ScGeBiTe4, Ge_Te⁰ center (next to 3 Bi and 3 Ge) in a sheet, 28-atom simulation cell, with respect to the elemental phases | DFT (LDA) (remark: doubtful: it includes the strain energy of another functional's geometry) | formation energy E_f: 1.97 eV
Ru2PtNi (P4mm, tetragonal), (110) surface, 3.8-Å-thick slab | WC (remark: doubtful: it includes the strain energy of another functional's geometry) | surface energy σ: 2.76 J/m²
CeCo2Si2 (I4/mmm) | PET-OMat-S (machine-learned potential) | formation energy: -0.76 eV/atom
Al (Fm-3m), (001) surface, 10.0 Å film | r2SCAN+D3(BJ) | DOS within ~0.2 eV of E_F: 0.436 states/eV per atom
α-PbF2 (Pnma), (010) surface, 7.7 Å film | LAK | conduction band minimum below the vacuum level: 1.93 eV
YInSc2Al2N6 (C2) | MACE-MPA-0 (machine-learned potential) | average volume per atom: 11.3 Å³ per atom
Cd5STe4 (R3m, rhombohedral), (11-20) surface, 6.7-Å-thick slab | DFT (LDA) | calculated E_g: 1.41 eV
Ti3Nb2N5 (I4/mmm, tetragonal), P_N center (next to 6 Ti), 10% P-doped | DFT (r2SCAN) | DOS within ~0.4 eV of E_F: 0.430 states/eV per atom
CaAu2Cd (Fm-3m, cubic) | DFT (r2SCAN) | unit cell dimension a: 6.967 Å
HgZnSeTe (R3m, rhombohedral), (11-20) surface, 8.6-Å-thick slab | DFT-PBEsol | surface energy σ: 0.26 J/m²
W2Mo2S7Se (Cm, monoclinic), Sb_W center (site 2 of 2), 1 of 4 replaced | r2SCAN+D3(BJ)-ATM | calculated max. energy gap near E_F: 0.405 eV | calculated HOMO-LUMO energy gap ΔE_HL: 0.000 eV
CrB-type SrSi, (001) surface, 6.1-Å-thick slab | DFT-PBEsol | work function Φ: 2.44 eV
Cu2InAlO4 (P2/m, monoclinic), In_Al⁰ center, 32-atom simulation cell, with respect to the elemental phases | vdW-DF | formation energy E_f: 3.79 eV
CsRb, (010) film, about 13 Å thick (on the ordered crystal's own axes), with K for the outermost Cs | DFT-PBEsol | work function Φ: 2.32 eV
Sr2PbTiO6 (I4/m) | RPBE (remark: doubtful: it includes the strain energy of another functional's geometry) | formation energy: -2.17 eV/atom
In5Al2P7 (Cm, monoclinic), Ga_Al center (site 1 of 2), 1 of 6 replaced | r2SCAN+D4 (remark: doubtful: it includes the strain energy of another functional's geometry) | ΔE_sub: 0.49 eV
GaAlO3 (R-3, rhombohedral), Zn_Al center, 12.5% Zn-doped | DFT (LDA) | cell spin magnetic moment: 1 μ_B | largest on-site spin moment: 0.124 μ_B
GaAlSe3 (Cm, monoclinic), (010) surface, 7.6-Å-thick slab | vdW-DF | IP: 5.23 eV
Ge5Sn (P3m1, trigonal) | PW91 | DOS within ~0.4 eV of E_F: 0.078 states/eV per atom
GaAlAs2 (Cm, monoclinic), As_Al⁰ center (site 1 of 2), in-plane biaxial strain of -0.8%, (100) orientation (parent hexagonal {0001}), 32-atom simulation cell, elemental phases as reference | DFT-PBEsol | formation energy E_f: 2.13 eV
cubic perovskite SrTiO3, Cr_Ti center, 1 of 8 replaced | DFT-PBE (remark: doubtful) | ΔE_sub: 4.00 eV
In4GaP3Sb2 (R3m, rhombohedral), (11-20) surface, 8.5-Å-thick slab | DFT-PBE | IP: 4.73 eV
MoWSi4 (Cmmm, orthorhombic) | PET-OMat-S (machine-learned potential) | Hill-averaged shear modulus G_H: 159.5 GPa | E_VRH: 381.3 GPa | highest zone-center phonon frequency of the computed cell: 427.6 cm-1 | Voigt-Reuss-Hill Poisson ratio ν_VRH: 0.195 | polycrystalline longitudinal sound velocity: 7.271 km s⁻¹ | isotropic aggregate V_S: 4.474 km s⁻¹
InGa2P2As (Cm, monoclinic) | DFT-PBEsol | bulk elastic modulus: 73 GPa
TaSi3C4 (P3m1, trigonal), (11-20) surface, 6.3-Å-thick slab | DFT-PBEsol | ⟨d_NN⟩: 1.847 Å | slab thickness d between the centres of the outermost atoms: 5.011 Å | closest atom–atom distance: 1.771 Å
Sn7Ge3Si2 (P3m1, trigonal), Ga_Sn center (site 5 of 7), 14.3% Ga-doped | DFT-PBE | unit cell dimension a: 4.317 Å | c-axis lattice parameter: 21.72 Å | avg. dopant–NN distance (4 neighbors): 2.667 Å | change in cell volume per atom: -4.072 %
W2S3Se (P3m1), neutral W vacancy (next to 6 S), under +1% of biaxial strain in the (0001) plane, 24-atom cell, from the pure elements | PBE+rVV10L (remark: doubtful: it includes the strain energy of another functional's geometry) | formation energy E_f: 6.15 eV
GaAlAsSb (P3m1, trigonal) | SevenNet-l3i5 (machine-learned potential) | Hill-averaged shear modulus G_H: 24.87 GPa | E_VRH: 64.61 GPa | c11: 88.09 GPa | c12: 37.98 GPa | c13: 32.25 GPa | c33: 101.4 GPa
CsBr (I4/mmm), Se substituting for Br, under -1.5% of biaxial strain in the (001) plane, 1 in 16 | DFT-PBE | unit cell dimension a: 5.145 Å | c-axis lattice parameter: 7.446 Å | avg. dopant–NN distance (6 neighbors): 3.686 Å | change in cell volume per atom: 0.179 %
SnGe (F-43m, cubic), (110) surface, slab thickness 6.6 Å, H-passivated | DFT-PBE | IP: 4.66 eV
CoCu2 (C2/m, monoclinic) | DFT-PBEsol | unit cell dimension a: 12.98 Å | unit-cell edge length b: 2.470 Å | c-axis lattice parameter: 4.368 Å | density ρ: 9.352 g/cm^3 | ⟨d_NN⟩: 2.438 Å | β (conventional cell): 109.4 degrees
TiNbCo3Al3 (R-3m, rhombohedral) | vdW-DF-C09 | DOS within ~0.4 eV of E_F: 0.741 states/eV per atom